First-principles data

PET-OMat-S (machine-learned potential) run on RuFe2Pt in P4/mmm, No. 123, ε_biax = +0.5% in the (001) plane finished: E_strained − E_unstrained = 0.365 meV/atom, average in-plane normal stress (+ tensile, − compressive) = 0.883 GPa
PBEsol+D3(BJ) run on CuInC2O6 in R-3, No. 148, +2.25% equibiaxial strain in (0001), other strain components zero finished: E_strained − E_unstrained = 9.075 meV/atom, average in-plane normal stress (+ tensile, − compressive) = 5.989 GPa
PET-OMat-S (machine-learned potential) run on RuRhCo6 in Pmm2, +5.4% shear strain between [010] and [001] finished: E_strained − E_unstrained = 9.797 meV/atom, shear stress σs = 4.794 GPa
SevenNet-l3i5 (machine-learned potential) run on Cu2In2S3Se in C2, -1% biaxial strain in the (001) plane finished: E_strained − E_unstrained = 1.099 meV/atom, average in-plane normal stress (+ tensile, − compressive) = -0.780 GPa
PBEsol run on YCo3 in R-3m, No. 166, -2.4% equibiaxial strain in (0001), other strain components zero (remark: doubtful) finished: E_strained − E_unstrained = 17.17 meV/atom
PET-OMat-S (machine-learned potential) run on In2GaSb3 in Pm, No. 6, uniaxial strain ∥ [001]: +3%, transverse dimensions constant finished: E_strained − E_unstrained = 6.869 meV/atom, uniaxial normal stress (compression negative) = 2.106 GPa
r2SCAN run on Ti3InN in Pm-3m, No. 221, uniaxial strain ∥ [110]: +2.25%, transverse dimensions constant finished: E_strained − E_unstrained = 3.169 meV/atom, uniaxial normal stress (compression negative) = 3.386 GPa
PBEsol run on thortveitite-type Cd2As2O7 in C2/m, No. 12, uniaxial strain ∥ [001]: -3.6%, transverse dimensions constant finished: E_strained − E_unstrained = 8.274 meV/atom, uniaxial normal stress (compression negative) = -4.994 GPa